Formula  Functional  Remark  Result
adatom of O on free-standing monolayer MoS2 (2H) under 2% biaxial compression  rev-vdW-DF2  not checked against measurements  defect formation energy in the neutral charge state, with the chemical potential set by O2 gas -0.54 eV
Fe on W's site in free-standing monolayer 2H-WS2  HSE06  a hybrid suits the metal reservoir poorly; not checked against measurements  neutral-defect formation energy versus bcc Fe and bcc W 3.40 eV
a vacancy of Mo beside a vacancy of Te in free-standing monolayer 2H-MoTe2  rev-vdW-DF2  not checked against measurements  formation energy when neutral (from bcc Mo and solid Te) 4.31 eV; neutral-state formation energy at the Mo-rich chemical potential limit 4.05 eV; neutral-state formation energy at the Te-rich chemical potential limit 3.78 eV
Pt_Se defect in a free-standing 2H-WSe2 monolayer  rev-vdW-DF2  not checked against measurements  formation energy when neutral (from fcc Pt and solid Se) 2.63 eV
neighbouring Sn_B + V_N pair in unsupported monolayer h-BN  r2SCAN+rVV10  depends on the cell's size; a lower bound, as the guest's own compounds aren't counted; not checked against measurements  zero-charge defect formation energy, boron-rich growth conditions, α phase of tin as reference 5.97 eV; zero-charge defect formation energy, nitrogen-rich growth conditions, α phase of tin as reference 5.97 eV
H_ad–Nb_Mo complex, free-standing 2H-phase MoSe2 single layer  rev-vdW-DF2  the same atoms are lower as another defect; a lower bound, as the guest's own compounds aren't counted; not checked against measurements  E_form (neutral, Mo-rich, Nb ref. bcc Nb, H ref. H2 gas) 0.10 eV; E_form (neutral, Se-rich, Nb ref. bcc Nb, H ref. H2 gas) -1.74 eV